First-principles data

compound	space group	case	observed	method	result
NaMn2AsTe	P4mm	-	-	DFT (r2SCAN)	largest local moment 4.01 μ_B; net magnetization 0.00 T; energy of the lowest non-ferromagnetic order relative to the ferromagnetic state -420 meV per magnetic atom
VMnB4	#187	-	-	DFT (r2SCAN)	magnetization M 0.0 μ_B/atom
Sc2Os3Si	#194	-	-	DFT (r2SCAN)	density 11.89 g/cm³; formation energy with respect to competing phases 106 meV atom⁻¹; cohesive energy 6.73 eV atom⁻¹; DOS(EF) 0.74 per eV per atom
RbNbF6	P42/mcm	-	-	DFT (r2SCAN)	mean atomic volume 18 Å3/atom
Cu3Au2O6	#5	-	-	DFT (r2SCAN)	largest altermagnetic band splitting 0.29 eV; average altermagnetic (AM) splitting of opposite-spin bands 0.050 eV; E(lowest non-altermagnetic order) − E(lowest altermagnetic order) 0.5 meV per magnetic atom
AlBr3 (aluminum tribromide)	#14	-	formation enthalpy = -511 kJ/mol (298 K)	DFT (r2SCAN)	ΔHf -1.3 eV atom⁻¹
Ti2ZnN	#63	-	-	DFT (r2SCAN)	density 5.78 g/cm³; formation energy with respect to competing phases -12 meV atom⁻¹; cohesive energy 5.08 eV atom⁻¹; DOS(EF) 0.52 per eV per atom
SrMnO2	#123	-	-	r2SCAN+rVV10	largest local moment 3.04 μ_B; net magnetization 0.00 T; absolute DOS spin polarization at EF 0.0 %; energy of the lowest non-ferromagnetic order relative to the ferromagnetic state -11 meV per magnetic atom
LuNiSn	#62	-	-	DFT (r2SCAN)	ΔHf -0.7 eV atom⁻¹
Cs2NaP7	#1	-	-	HSE06, on r2SCAN's cells	pressure coefficient of the HSE06 band gap 57.0 meV per GPa
LiSrGaH6	#216	-	-	the learned potential PET-MAD, at its own relaxed structure and not DFT's	MLIP-relaxed volume 11.29 Å3/atom; energy of formation from structural optimisation using only a machine-learning force field -0.260 eV atom⁻¹; energy above the hull after geometry optimization with a machine-learning force field alone 109 meV atom⁻¹
SrAuTeF	#67	-	-	DD-r2SCANH with spin-orbit coupling	excess of the smallest direct bandgap over the fundamental bandgap at the DD-r2SCANH level 0.36 eV
NiF3 (nickel trifluoride)	#225	-	-	r2SCAN+U	ΔHf -1.8 eV atom⁻¹
Rb2NbF6	#164	-	-	DFT (PBE)	density 3.83 g/cm³; formation energy with respect to competing phases -20 meV atom⁻¹; cohesive energy 4.71 eV atom⁻¹
Fe2SiO6	P312	-	-	r2SCAN+U	calculated Eg 1.2 eV
ordered Mg0.5Hg0.5Te	#115	-	-	hybrid DFT (HSE06)	calculated direct band gap 1.37 eV; density 5.77 g/cm³
Cs2AcSe2	#166	-	-	r2SCAN+rVV10	single-layer E_vac − E_VBM (E_vac − EF for a metal) 2.57 eV; vacuum level offset ΔE_vac between the two sides of an isolated layer 0.00 eV; calculated ΔEg (free-standing 1L − bulk) 0.00 eV; areal magnetization of an isolated monolayer 0 μB per nm²; exfoliation energy 21.1 meV Å⁻²
ZnMnFe4O8	#216	-	-	spin-polarised G₀W₀@r2SCAN (with PBEsol+U's spin-orbit coupling added)	conduction band edge spin splitting (r2SCAN+G0W0 with SOC) 1.79 eV; spin–orbit-corrected G₀W₀(r²SCAN) bandgap 1.68 eV; energy of the lowest unoccupied d level above the conduction band minimum (G0W0 on r2SCAN, with SOC) 0.00 eV
CaMn(CO3)2	#14	-	-	r2SCAN+U	ΔHf -2.2 eV atom⁻¹
Eu2Ni3Ir	#194	-	-	DFT (r2SCAN)	bulk modulus B0 114 GPa
Li4ScOsO6	#12	-	-	DFT (r2SCAN)	largest local moment 1.35 μ_B; net magnetization 0.00 T; energy of the lowest non-ferromagnetic order relative to the ferromagnetic state -31.1 meV per magnetic atom
RaLaCuSe3	Cmcm	-	-	DFT (r2SCAN)	ΔHf -1.8 eV atom⁻¹
Nb5Ge3	#140	-	density = 8.55 g/cm³ (W5Si3 type, X-ray density)	DFT (r2SCAN)	density 8.50 g/cm³; cohesive energy 6.02 eV atom⁻¹; DOS(EF) 0.45 per eV per atom
BAsS3	#198	-	-	DFT (r2SCAN)	ΔHf -0.4 eV atom⁻¹
Ti2TaGaC2	#194	-	-	DFT (r2SCAN)	magnetization M 0.0 μ_B/atom
ThPaN2	R-3m	-	-	DFT (r2SCAN)	magnetization M 0.0 μ_B/atom
PbAlO3	R3	-	-	hybrid DFT (HSE06)	calculated Eg 0.6 eV
LiFeAs (lithium iron arsenide)	#129	-	-	r2SCAN+rVV10	magnetization M 0.0 μ_B/atom
Tl3InAs2	#2	treated as non-magnetic	-	r2SCAN+rVV10	mean atomic volume 29 Å3/atom
Li2CeSe2S	#65	-	-	hybrid DFT (HSE06)	calculated direct band gap 1.70 eV
Ca2Fe2O5 (dicalcium ferrite)	#25	-	Ca2Fe2O5 (Pnma): ordered moment = 4.5 μB (for Fe, 4.2 K)	r2SCAN+U	largest local moment 3.71 μ_B; net magnetization 0.00 T; energy of the lowest non-ferromagnetic order relative to the ferromagnetic state -343 meV per magnetic atom
trigonal GST124	-	-	density = 6.467 g/cm³ (stable, layered, calculated from lattice parameters)	optB86b-vdW	density 6.33 g/cm³